Computed values

When La(SeO4)Br [Pc] (start: HSE06) is calculated with derived from G0W0@HSE06, the G0W0 correction to the HSE06 band gap is 1.67 eV. We ran derived from G0W0@HSE06 on rhombohedral Rb2PbTe2O6 [R-3m] and found that its G0W0 correction to the HSE06 band gap is 1.00 eV. We ran derived from G0W0@HSE06 on antifluorite rubidium oxide (start: HSE06) and found that its G0W0 correction to the HSE06 band gap is 0.92 eV.